Task: estimate the B2GP-PLYP-D3(BJ)//ωB97X-D3(BJ) result for the gas-phase ion-pair formation e⁻ + Ge(OH)(iPr-amd) → Ge(iPr-amd)⁺ + OH⁻ + e⁻ (iPr-amd: N,N'-diisopropylacetamidinato) (remark: not checked against measurements).
Answer: thermochemical reaction threshold ΔE(0 K) 7.89 eV

Task: estimate the PBE0-D3(BJ)//ωB97X-D3(BJ) result for the gas-phase dissociative ionization e⁻ + Hf(OMe)4(NMe3) → Hf(OMe)3(NMe3) + OCH3⁺ (rearranged) + 2 e⁻ (remark: not checked against measurements).
Answer: thermochemical reaction threshold ΔE(0 K) 12.28 eV

Task: estimate the ωB97M-V//ωB97X-D3(BJ) result for the gas-phase dissociative ionization e⁻ + Co(EtCp)(OH) → Co(EtCp)⁺ + OH + 2 e⁻ (remark: not checked against measurements).
Answer: thermochemical reaction threshold ΔE(0 K) 10.74 eV

Task: estimate the r2SCAN-D4//ωB97X-D3(BJ) result for the gas-phase ion-pair formation e⁻ + AsMe2(OtBu) → AsMe(OtBu)⁺ + CH3⁻ + e⁻ (remark: not checked against measurements).
Answer: thermochemical reaction threshold ΔE(0 K) 9.60 eV

Task: estimate the ωB97M-V//ωB97X-D3(BJ) result for the gas-phase dissociative ionization e⁻ + SnCl(NMe2) → SnCl + NMe2⁺ (rearranged) + 2 e⁻ (remark: not checked against measurements).
Answer: thermochemical reaction threshold ΔE(0 K) 8.48 eV

Task: estimate the PBE0-D3(BJ)//ωB97X-D3(BJ) result for the gas-phase ion-pair formation e⁻ + PhNMe2 → Ph⁻ + NMe2⁺ (rearranged) + e⁻ (parent molecule: N,N-dimethylaniline) (remark: not checked against measurements).
Answer: thermochemical reaction threshold ΔE(0 K) 8.88 eV

Q: What does CCSD(T)//ωB97X-D3(BJ) give for the electron-attachment-induced fragmentation of vapor-phase NbCl5(PH3) into NbCl4(PH3)⁻ and neutral Cl (remark: not checked against measurements; a large triples correction)?
A: The thermochemical reaction threshold ΔE(0 K) is 0.39 eV.

Task: estimate the r2SCAN-D4//ωB97X-D3(BJ) result for the gas-phase dissociative ionization e⁻ + MnCp(CO)(PF3) → MnCp(PF3)⁺ + CO + 2 e⁻ (remark: not checked against measurements; a ground state's spin is unsure).
Answer: thermochemical reaction threshold ΔE(0 K) 7.99 eV

Q: What does CCSD(T)//ωB97X-D3(BJ) give for the gas-phase dissociative ionization e⁻ + Ru(allyl)Cl(CO) → Ru(allyl)(CO) + Cl⁺ + 2 e⁻ (remark: not checked against measurements; some of this molecule's thresholds have a large triples correction)?
A: The thermochemical reaction threshold ΔE(0 K) is 17.02 eV.

Task: estimate the ωB97M-V//ωB97X-D3(BJ) result for the gas-phase dissociative ionization e⁻ + Fe(CO)3(py) → Fe(CO)2(py)⁺ + CO + 2 e⁻ (py: pyridine) (remark: not checked against measurements; far from the other functionals).
Answer: thermochemical reaction threshold ΔE(0 K) 6.73 eV

Task: estimate the CCSD(T)//ωB97X-D3(BJ) result for NO⁻ formation from gaseous Co(CO)(NO)(N2) by electron-induced ion-pair dissociation, leaving Co(CO)(N2)⁺ (remark: not checked against measurements; some of this molecule's thresholds have a large triples correction).
Answer: thermochemical reaction threshold ΔE(0 K) 8.60 eV

Task: estimate the CCSD(T)//ωB97X-D3(BJ) result for the gas-phase dissociative ionization e⁻ + SiEt(NMe2) → SiEt + NMe2⁺ (rearranged) + 2 e⁻ (remark: not checked against measurements).
Answer: thermochemical reaction threshold ΔE(0 K) 9.79 eV

Q: What does r2SCAN-D4//ωB97X-D3(BJ) give for the gas-phase ion-pair formation e⁻ + Pt(NH2)(acac) → Pt(acac)⁺ + NH2⁻ + e⁻ (acac: acetylacetonato) (remark: not checked against measurements)?
A: The thermochemical reaction threshold ΔE(0 K) is 10.05 eV.

Task: estimate the B2GP-PLYP-D3(BJ)//ωB97X-D3(BJ) result for the gas-phase dissociative ionization e⁻ + Sc(NMe2)2(OH) → Sc(NMe2)(OH) + NMe2⁺ (rearranged) + 2 e⁻ (remark: not checked against measurements).
Answer: thermochemical reaction threshold ΔE(0 K) 9.51 eV

Task: estimate the B2GP-PLYP-D3(BJ)//ωB97X-D3(BJ) result for the gas-phase dissociative electron attachment e⁻ + InCl2(hfac) → InCl(hfac)⁻ + Cl (hfac: hexafluoroacetylacetonato) (remark: not checked against measurements).
Answer: thermochemical reaction threshold ΔE(0 K) 0.23 eV

Q: What does r2SCAN-D4//ωB97X-D3(BJ) give for the gas-phase ion-pair formation e⁻ + Sn(OH)(iPr-amd) → Sn(OH)⁻ + iPr-amd⁺ (rearranged) + e⁻ (iPr-amd: N,N'-diisopropylacetamidinato) (remark: not checked against measurements)?
A: The thermochemical reaction threshold ΔE(0 K) is 8.17 eV.